Computed values

With ωB97X-D3(BJ), we obtain for the gas-phase oxidative addition of Cl2 to Rh(Me-amd)(CO)2, giving Rh(Me-amd)Cl2(CO)2 (Me-amd: N,N'-dimethylacetamidinate) a q_Hirshfeld(Rh) in the first reactant of 0.22 e, a second-reactant Cl-Cl bond length for the bond that reacts of 1.98 Å, a Mayer bond order of the reacting Cl–Cl bond in the second reactant of 1.10 and a Hirshfeld partial charge on Cl at the reaction site of the second reactant of 0 e.
With ωB97X-D3(BJ), we obtain for the oxidative addition RhH(PF3)3(g) + NH3(g) → RhH2(NH2)(PF3)3(g) a q_Hirshfeld(Rh) in the first reactant of -0.06 e, a d(N–H) of the reacting bond in the second reactant of 1.01 Å, a BO_Mayer(N–H) of the reacting bond in reactant 2 of 1.00 and a Hirshfeld atomic charge q(N) in the second reactant of -0.33 e.
With ωB97X-D3(BJ), we obtain for the gas-phase oxidative addition Rh(acac)(cod) + N2H4 → Rh(acac)(NH2)2(cod) (acac: acetylacetonate, cod: 1,5-cyclooctadiene) a q_Hirshfeld(Rh) in the first reactant of 0.34 e, a second-reactant N-N bond length for the bond that reacts of 1.42 Å, a Mayer bond order of the reacting N–N bond in the second reactant of 1.08 and a Hirshfeld partial charge on N at the reaction site of the second reactant of -0.23 e.
Calculations on the oxidative addition Rh(CH2CHCH2)(CO)(g) + SiH2Cl2(g) → Rh(CH2CHCH2)(SiH2Cl)Cl(CO)(g) with ωB97X-D3(BJ) yield a q_Hirshfeld(Rh) in the first reactant of 0.19 e, a d(Si–Cl) of the reacting bond in the second reactant of 2.04 Å, a BO_Mayer(Si–Cl) of the reacting bond in reactant 2 of 1.18 and a Hirshfeld atomic charge q(Si) in the second reactant of 0.35 e.